{"compound": "Nb4B2SnAs", "space_group": "P-6m2", "method": "r2SCAN+SOC", "density of states within about 0.2 eV of the Fermi level [states/eV per atom]": 0.380}